crystalline Ti3MoN4 on amorphous ZrO2 with 2 O/nm² between them was studied in DFT-r2SCAN (remark: a learned potential made the glass), where its vacuum work function of the electrode cleaved from the insulator equals 4.722 eV and its W_sep (unrelaxed) equals 3.858 J/m2.
a largely disordered PdZr gate on a-Al2O3, with 4.5 O/nm² at the interface was studied in DFT-r2SCAN (remark: a learned potential made the glass), where its vacuum work function of the electrode cleaved from the insulator equals 4.134 eV.
Within DFT-r2SCAN, crystalline Os on amorphous HfSiO4 with 4.5 O/nm² between them (remark: a learned potential made the glass) is found to have a vacuum work function of the electrode cleaved from the insulator of 5.710 eV and a W_sep (unrelaxed) of 0.828 J/m2.
Within DFT-r2SCAN, a crystalline W3MoN4 gate on a-ZrO2, with 2 O/nm² at the interface (remark: a learned potential made the glass) is found to have a vacuum work function of the electrode cleaved from the insulator of 5.027 eV and a W_sep (unrelaxed) of 3.450 J/m2.
a crystalline HfTaC2 gate on a-HfO2, with 2 O/nm² at the interface was studied in DFT-r2SCAN (remark: a learned potential made the glass), where its vacuum work function of the electrode cleaved from the insulator equals 5.520 eV and its W_sep (unrelaxed) equals 3.979 J/m2.
Within DFT-r2SCAN, a crystalline Hf3VN4 gate on a-Al2O3 (remark: a learned potential made the glass) is found to have a vacuum work function of the electrode cleaved from the insulator of 4.639 eV and a W_sep (unrelaxed) of 1.012 J/m2.
a crystalline Rh3Mo gate on a-Al2O3 was studied in DFT-r2SCAN (remark: a learned potential made the glass), where its vacuum work function of the electrode cleaved from the insulator equals 4.809 eV and its W_sep (unrelaxed) equals 1.912 J/m2.
a Pt3Ta gate on a-HfSiO4 was studied in DFT-r2SCAN (remark: a learned potential made the glass), where its vacuum work function of the electrode cleaved from the insulator equals 4.830 eV and its W_sep (unrelaxed) equals 0.964 J/m2.
Within DFT-r2SCAN, a crystalline Ti3TaN4 gate on a-HfSiO4 (remark: a learned potential made the glass) is found to have a vacuum work function of the electrode cleaved from the insulator of 2.746 eV and a W_sep (unrelaxed) of 1.049 J/m2.
a crystalline W3AlN4 gate on a-HfO2, with 2 O/nm² at the interface was studied in DFT-r2SCAN (remark: a learned potential made the glass), where its vacuum work function of the electrode cleaved from the insulator equals 5.395 eV and its W_sep (unrelaxed) equals 2.554 J/m2.
Within DFT-r2SCAN, OsPt on amorphous ZrO2 (remark: a learned potential made the glass) is found to have a vacuum work function of the electrode cleaved from the insulator of 5.106 eV and a W_sep (unrelaxed) of 1.889 J/m2.
a crystalline Al3W gate on a-Al2O3, with 2 O/nm² at the interface was studied in DFT-r2SCAN (remark: a learned potential made the glass), where its vacuum work function of the electrode cleaved from the insulator equals 4.326 eV and its W_sep (unrelaxed) equals 1.919 J/m2.
an Au3W gate on a-Al2O3 was studied in DFT-r2SCAN (remark: a learned potential made the glass), where its vacuum work function of the electrode cleaved from the insulator equals 4.816 eV and its W_sep (unrelaxed) equals 0.604 J/m2.
Within DFT-r2SCAN, an AgW gate on a-HfO2 (remark: a learned potential made the glass) is found to have a vacuum work function of the electrode cleaved from the insulator of 3.989 eV and a W_sep (unrelaxed) of 0.852 J/m2.
Within DFT-r2SCAN, a SrTi gate on a-Al2O3 (remark: a learned potential made the glass) is found to have a vacuum work function of the electrode cleaved from the insulator of 2.590 eV and a W_sep (unrelaxed) of 2.537 J/m2.
a largely disordered Zr3Cr gate on a-HfO2, with 4.5 O/nm² at the interface was studied in DFT-r2SCAN (remark: a learned potential made the glass), where its vacuum work function of the electrode cleaved from the insulator equals 3.730 eV.
Within DFT-r2SCAN, a crystalline V gate on a-ZrO2 (remark: a learned potential made the glass) is found to have a vacuum work function of the electrode cleaved from the insulator of 4.679 eV and a W_sep (unrelaxed) of 4.130 J/m2.
a largely disordered Ta3Ba gate on a-Al2O3, with 2 O/nm² at the interface was studied in DFT-r2SCAN (remark: a learned potential made the glass), where its vacuum work function of the electrode cleaved from the insulator equals 2.601 eV and its W_sep (unrelaxed) equals 2.988 J/m2.
a crystalline Ru3Zr gate on a-ZrO2, with 7 O/nm² at the interface was studied in DFT-r2SCAN (remark: a learned potential made the glass), where its vacuum work function of the electrode cleaved from the insulator equals 4.386 eV and its W_sep (unrelaxed) equals 3.243 J/m2.
crystalline Zr3Mg on amorphous ZrO2 was studied in DFT-r2SCAN (remark: a learned potential made the glass), where its vacuum work function of the electrode cleaved from the insulator equals 3.671 eV and its W_sep (unrelaxed) equals 4.263 J/m2.
a crystalline TaAlN2 gate on a-ZrO2 was studied in DFT-r2SCAN (remark: a learned potential made the glass), where its vacuum work function of the electrode cleaved from the insulator equals 3.795 eV and its W_sep (unrelaxed) equals 3.458 J/m2.
Within DFT-r2SCAN, a Ga3Mo gate on a-ZrO2 (remark: a learned potential made the glass) is found to have a vacuum work function of the electrode cleaved from the insulator of 4.299 eV and a W_sep (unrelaxed) of 0.977 J/m2.
Within DFT-r2SCAN, a crystalline HfNb gate on a-ZrO2 (remark: a learned potential made the glass) is found to have a vacuum work function of the electrode cleaved from the insulator of 4.179 eV and a W_sep (unrelaxed) of 4.508 J/m2.
Within DFT-r2SCAN, largely disordered NiSr on amorphous ZrO2 with 7 O/nm² between them (remark: a learned potential made the glass) is found to have a vacuum work function of the electrode cleaved from the insulator of 2.749 eV.
Within DFT-r2SCAN, a largely disordered Ti3Ba gate on a-HfO2, with 7 O/nm² at the interface (remark: a learned potential made the glass) is found to have a vacuum work function of the electrode cleaved from the insulator of 2.587 eV.
Within DFT-r2SCAN, a crystalline Ti3HfN4 gate on a-ZrO2, with 4.5 O/nm² at the interface (remark: a learned potential made the glass) is found to have a vacuum work function of the electrode cleaved from the insulator of 5.983 eV.
Within DFT-r2SCAN, a crystalline AgPd gate on a-Al2O3 (remark: a learned potential made the glass) is found to have a vacuum work function of the electrode cleaved from the insulator of 4.839 eV and a W_sep (unrelaxed) of 0.638 J/m2.
a crystalline Tc3Ta gate on a-HfO2, with 2 O/nm² at the interface was studied in DFT-r2SCAN (remark: a learned potential made the glass), where its vacuum work function of the electrode cleaved from the insulator equals 4.827 eV and its W_sep (unrelaxed) equals 3.473 J/m2.
Within DFT-r2SCAN, a crystalline Ta3HfC4 gate on a-HfO2, with 2 O/nm² at the interface (remark: a learned potential made the glass) is found to have a vacuum work function of the electrode cleaved from the insulator of 5.507 eV and a W_sep (unrelaxed) of 3.779 J/m2.
Within DFT-r2SCAN, a BaSn gate on a-ZrO2 (remark: a learned potential made the glass) is found to have a vacuum work function of the electrode cleaved from the insulator of 2.361 eV and a W_sep (unrelaxed) of 2.121 J/m2.
crystalline WAlN2 on amorphous ZrO2 was studied in DFT-r2SCAN (remark: a learned potential made the glass), where its vacuum work function of the electrode cleaved from the insulator equals 4.125 eV and its W_sep (unrelaxed) equals 3.046 J/m2.
a Cr3Mo gate on a-ZrO2 was studied in DFT-r2SCAN (remark: a learned potential made the glass), where its vacuum work function of the electrode cleaved from the insulator equals 4.068 eV and its W_sep (unrelaxed) equals 3.139 J/m2.